Computed values

crystal	symmetry	method	density of states within about 0.2 eV of the Fermi energy [states/eV per atom]
Ge₅C	I4̄m2, #119	optB88-vdW	0.136